Simulation summary

monoclinic hafnium oxide (P2<sub>1</sub>/c), H–Nb complex (H<sub>i</sub>–Nb<sub>Hf</sub>), charge state 0 by r²SCAN -> q<sub>Bader</sub>(O) for one atom 1.9 Å from the defect center (lower of 2 distinct values at this distance) -1.31 e, q<sub>Bader</sub>(O) at 1.9 Å from the defect centre (mean of 2 atoms, higher-valued of 2 distinct sets there) -1.24 e, net atomic charge from Bader analysis for one O atom 2.1 Å from the center of the defect -1.32 e, net atomic charge from Bader analysis for one O atom 2.8 Å from the center of the defect -1.26 e, net atomic charge from Bader analysis for one Hf atom 2.8 Å from the center of the defect 2.65 e, average Bader charge of 2 O atoms 2.9 Å from the defect center -1.33 e